Computed values

compound & space group & system & experimental value & functional & remark & surface energy σ [J/m²] \\
\hline
Ag2Ni3Sn2(001) surface & C2/m & film thickness 5.0 Å & - & DFT-PBEsol & - & 1.29 \\
WMoGeSi3(010) surface & Amm2 & film thickness 6.8 Å & - & DFT-r2SCAN & - & 2.20 \\
half-Heusler LuPtBi(110) surface & - & film thickness 4.6 Å & - & DFT (LDA) & - & 1.23 \\
nickeline (nickel monoarsenide) & - & (11-20) face, film thickness 3.6 Å & - & DFT (LDA) & doubtful: it includes the strain energy of another functional's geometry & 1.04 \\
CdHgS2 & Pmn21 & (100) surface, 8.3 Å film & - & RPBE & doubtful: it includes the strain energy of another functional's geometry & 0.11 \\
InGaAlAs3(11-20) surface & P3m1 & film thickness 8.1 Å & - & DFT (LDA) & - & 0.73 \\
BaCu2As2 & I4/mmm & (101) surface, 7.9 Å film & - & DFT-r2SCAN & - & 0.62 \\
rocksalt columbium carbide(001) surface & Fm-3m & film thickness 4.5 Å & NbC (Fm-3m): mean surface energy 2.35 J/m² & PET-OMat-S (machine-learned potential) & - & 1.36 \\